With ωB97X-D3(BJ), we obtain for gaseous WCp(CO)2(NO) (name: dicarbonyl(cyclopentadienyl)(nitrosyl)tungsten) a distance from the W centre to the nearest ligand C atom of 1.995 Å, a maximum W–C distance (central atom to ligand) of 2.369 Å, a W–N interatomic distance of 1.807 Å, a θ(C–W–C) of 89 °, a C–W–Cp bond angle of 122 ° and a θ_C-W-N of 91 °. With DD-r2SCAN, we obtain for a complex of substitutional N on the O site and the H interstitial in o-HfO2 in Pca21 (minimum-energy configuration at every charge state) (remark: not checked against measurements) a charge-state +2 relaxation volume, Fermi level pinned to the valence band edge of 6.5 Å^3, a relaxation volume in charge state +2 with the Fermi level at the conduction band minimum of 10.1 Å^3, a rate of change of the formation energy with equibiaxial tensile strain in (001), charge +2, Fermi level at the top of the valence band of -98 meV/% and a rate of change of formation energy with axial tensile strain, stress applied along [100] only, charge +2, electron chemical potential at the valence band maximum of -24 meV/%. Calculations on an interstitial O2 molecule in amorphous In-Zn oxide (In:Zn = 2:1) (at a site beside a void where it rests at charge 0 as a triplet O2 molecule, with O bonded to Zn at 2.20 Å, and O bonded to Zn at 2.22 Å) with HSE06 (remark: a learned potential made the glass; not checked against measurements, and a related check on crystals missed; one site in one model; includes a lasting rearrangement of the glass) yield a (0/-1) level's depth below the conduction band minimum of 0.79 eV and a (-1/-2) level's depth below the conduction band minimum of 0.73 eV. With ωB97M-V/SMD//B3LYP-D4 with no outer waters, we obtain for CrCl(H2O)4⁺ (aq) (square pyramidal, quintet) an intrinsic atomic orbital partial charge on chromium of 1.22 e, an IAO atomic charge of the chlorine ligand of -0.70 e, an average net charge per water ligand from IAO population analysis of 0.12 e, an IAO charge on the most positive H of 0.442 e and a spin population ρs(Cr) of 3.90. Calculations on the dissociation of adsorbed Co(PF2) into adsorbed Co and adsorbed PF2 on the mixed Al/Co-terminated CoAl(110) surface with rev-vdW-DF2 (remark: this method missed its lab check) yield an activation barrier relative to the adsorbed reactant of 0.13 eV. With r2SCAN, we obtain for Ti at the Σ3 (111)[1-10] symmetric tilt grain boundary of bcc Mo (solute at the Mo site with the most free volume, 1 atom per 0.69 nm²) (remark: this method missed its lab check) an E_seg vs. substitutional solute in bulk Mo (E_seg < 0: segregation favored) of 0.19 eV. With HSE06 on r2SCAN geometries, we obtain for an O atom (bonded to 3 In; 2.78 Å from the defect) at an O vacancy (charge +2; the missing O was bonded to 4 In; nearest metals In at 2.1 Å, In at 2.3 Å, In at 2.7 Å, In at 2.9 Å and In at 3.2 Å) in amorphous indium gallium zinc oxide with an atomic ratio of In:Ga:Zn = 10:1:1 (remark: such values missed their lab check; a learned potential made the glass) a ¹⁷O C_Q of 5.91 MHz. Calculations on the complexation of aqueous [CrO2(OH)2] by HF to form [CrO2F(OH)] with loss of H2O with ωB97M-V/C-PCM//B3LYP-D4 with no outer waters (remark: not checked against measurements, and ωB97M-V/SMD's mean absolute error on binding constants is 8.1 log units) yield a common logarithm of the reaction equilibrium constant at 25 °C of 0.8. With r2SCAN, we obtain for an O atom (bonded to 3 Ga; 3.11 Å from the defect) at an O vacancy (charge +2; the missing O was bonded to 3 Ga; nearest metals Ga at 2.1 Å, Ga at 2.4 Å, Ga at 3.0 Å, Ga at 3.2 Å and Ga at 3.5 Å) in amorphous Ga2O3 (remark: not checked against measurements; a learned potential made the glass; the structure isn't a minimum in HSE06; includes a lasting rearrangement of the glass; without the cell's charged background, about 0.2 eV higher per unit of positive charge; with the core hole its sign may differ) an initial-state ΔBE(O 1s) vs. the O mean in the defect-free film of 0.98 eV and an initial-state contribution to the O 1s binding energy shift, referenced to the same atom with no defect present of 0.07 eV. Calculations on atomic F adsorbed on the clean InP(110) surface (adsorbate density 0.68 nm^-2) with r2SCAN+rVV10 yield a surface preparation energy (distortion to the adsorption geometry) of 0.88 eV, an interaction energy of the strained adsorbate and surface in the distortion/interaction analysis of -4.25 eV, a non-local van der Waals contribution to the adsorption energy of -0.04 eV, a zero-point vibrational energy difference upon adsorption of 0.04 eV and a highest adsorbate harmonic frequency of 543 cm^-1. Calculations on substitutional N on the Se site in cristobalite-like GeSe2 in I-42d with DD-RSH-CAM yield a nearest-neighbour N–Se distance, charge state +2 of 1.80 Å, a nitrogen displacement from the lattice site in the +2 charge state of 1.05 Å, a nearest-neighbour N–Ge distance, charge state +1 of 1.86 Å, a nitrogen displacement from the lattice site in the +1 charge state of 1.02 Å, a nearest-neighbour N–Ge distance, charge state 0 of 1.85 Å and a nitrogen displacement from the lattice site in the 0 charge state of 0.70 Å. Calculations on the loss of H⁺ from [Si(H2SiO4)(OH)3]⁻ to give [SiO(H2SiO4)(OH)2]²⁻ in aqueous solution (ligand, in any protonation state: silicate) with PBE0-D3(BJ)/SMD//B3LYP-D4 with no outer waters and a literature proton hydration energy (remark: the same calculation in ωB97M-V/SMD missed its lab check; the method's mean absolute error on like measurements is 4.1 log units) yield an acid ionization constant (pK_a) at 25 °C of 18.0. Calculations on an O atom (bonded to 1 In and 2 Ga; 2.53 Å from the defect) at interstitial H (charge -1; as H on metal; nearest metals In at 1.7 Å, Ga at 2.9 Å, In at 3.0 Å, In at 3.4 Å and In at 3.4 Å) in amorphous indium gallium zinc oxide with an atomic ratio of In:Ga:Zn = 3:1:2 with HSE06 on r2SCAN geometries (remark: such values missed their lab check; a learned potential made the glass; usually not the lowest form at this charge) yield a ¹⁷O C_Q of 6.41 MHz. Calculations on an O vacancy near the a-Al2O3/c-In2O3(001) (bixbyite) interface (0.0 Å into the bixbyite In2O3 from interface 1, total charge +1, reaction: H in the O vacancy → the vacancy + H on a nearby anion) with HSE06 (remark: one path at one site in one model; the products have a lower arrangement; not checked against measurements) yield a backward barrier of 1.19 eV and a ΔE_rxn of 0.75 eV. With harmonic transition-state theory on RPBE//rev-vdW-DF2, we obtain for SiCl2I2* decomposition to SiCl2I* + I* on the Si termination of C49-TiSi2(021) in the a < c < b cell setting (remark: the surface itself rearranges; a bond is so stretched that an adsorbate may be little more than its pieces) a log₁₀(k_−1/s⁻¹), reverse step, per site with θ = 1 for each reacting adsorbate, T = 300 °C of 6.0. Calculations on a Cl atom (bonded to Mo, and to Al of the surface; one of 2 alike) of intact adsorbed MoOCl4 on bare α-Al2O3(0001) (coverage 0.73 per nm²) with r2SCAN ΔSCF on r2SCAN+rVV10 geometries (remark: its lab check passed, but had no case like this; partly dissociated, with a bond stretched by over 18%; a bond of the surface opens) yield a Cl 2p3/2 binding energy (referenced to the vacuum level of the adsorbate-free surface, calibrated to one measured line) of 204.45 eV.